a-SiO2 slab with 4.1 surface OH per nm², reaction [C2H3O2]* + RuCp2 → C5H5* + [C2H3O2]Ru(C5H5) (RuCp2 = bis(cyclopentadienyl)ruthenium) at a full inhibitor layer of acetic acid (bound by AcOH + OH* → C2H3O2* + H2O; 3.4 per nm²), less one molecule per cell,, supercell area of 1.45 nm² by rev-vdW-DF2//r2SCAN+rVV10 (remark: not checked against measurements; from a constrained structure, not a true saddle; one patch of a glass that a learned potential made; the slab has a lower form) → saddle-point energy relative to the isolated reactants 2.31 eV, energy barrier with respect to the adsorbed state 2.87 eV
clean Ru(0001) surface, reaction Hf(NMe2)4 → C8H23HfN4* + H* (by C-H scission; Hf(NMe2)4 = tetrakis(dimethylamido)hafnium) at a full inhibitor layer of hexanethiol (bound by HexSH → C6H13S* + ½ H2; 5.7 per nm²), less one molecule per cell,, supercell area of 1.57 nm² by rev-vdW-DF2//r2SCAN+rVV10 (remark: not checked against measurements; from a constrained structure, not a true saddle) → saddle-point energy relative to the isolated reactants 3.73 eV, energy barrier with respect to the adsorbed state 4.39 eV, transition-state energy difference between the inhibited and uninhibited surfaces (inhibited − uninhibited, each at its best site) 6.57 eV